At the DFT-HSE06 level, Pb2CdO2Cl2 [C2/m] shows a calculated minimum vertical gap between the valence and conduction bands of 3.50 eV, a calculated band gap in the presence of spin-orbit coupling of 3.20 eV and a calculated minimum direct band gap with spin-orbit coupling of 3.37 eV.
At the DFT-r2SCAN level, the Ti-Ni-Cu compound Ti2Ni2Cu [P4/mbm] shows a lightness (L*) of 79, a colour parameter a* of 1, a yellowness (b*) of -2 and a CIELAB chroma of 2.
At the r2SCAN+SOC level, TlBa2Nb3O10 (thallium barium niobium oxide) [P4/mmm] shows a spin-orbit-induced spin splitting in the valence band of 0.00 meV, a valence-band spin-splitting coefficient α of 0.00 eV Å, a spin splitting ΔCB of 0.00 meV and a conduction-band spin-splitting coefficient α of 0.00 eV Å.
According to DFT-r2SCAN, Ba3Ni(CN)3 [P63/m] has an αs (opaque sample) of 65 %, a luminous transmittance T_lum for a 10 nm thin film of 52 %, a spectral extent of optical hyperbolicity of 0.32 eV and a mean ε2 over 800–2500 nm (interband only, no Drude term) of 6.8.